MgSc2Ru4Al (P4/mmm), Si on the Al site, sublattice concentration 1/4 / r²SCAN / substitution energy E_sub -0.45 eV
Pt6AuSn (P4/mmm), Cu on the Au site, sublattice concentration 1/4 / HSE06 / substitution energy E_sub -0.66 eV
Ti4Co7Ge6 (Im-3m), Sc substituting for Ti, 1 in 8 / r²SCAN / substitution energy E_sub -0.67 eV
Cs2GeAs2 (Ibam), S on the As site, sublattice concentration 1/12 / r²SCAN / substitution energy E_sub -0.50 eV
Hf5Ti2C7 (C2/m), Si on the C site (site 2 of 4), sublattice concentration 1/21 / PBEsol / substitution energy E_sub 3.07 eV
Ni2AuSn4 (R-3m), Cd on the Au site, sublattice concentration 1/4 / HSE06 / substitution energy E_sub 0.60 eV
RhIrB2O6 (R-3), Pb on the Ir site, sublattice concentration 1/4 / HSE06 (remark: doubtful: it includes the strain energy of another functional's geometry) / substitution energy E_sub 1.21 eV
NbPt (P4/mmm), Zr on the Nb site, sublattice concentration 1/16 / r²SCAN / substitution energy E_sub -0.43 eV